Simulation summary

Calculations on an O atom (bonded to 2 In and 2 Zn; 3.52 Å from the defect) at an O vacancy (charge +2; the missing O was bonded to 2 In and 2 Zn; nearest metals Zn at 2.1 Å, In at 2.2 Å, In at 2.4 Å, Zn at 3.1 Å and In at 3.8 Å) in amorphous In-Ga-Zn-O (In:Ga:Zn = 3:1:1) with r²SCAN (remark: not checked against measurements; a learned potential made the glass; without the cell's charged background, about 0.2 eV higher per unit of positive charge; with the core hole its sign may differ) yield an initial-state O 1s binding-energy shift (relative to its element's mean in the defect-free film) of -0.23 eV and an initial-state O 1s binding-energy shift (relative to the same atom without the defect) of -0.13 eV.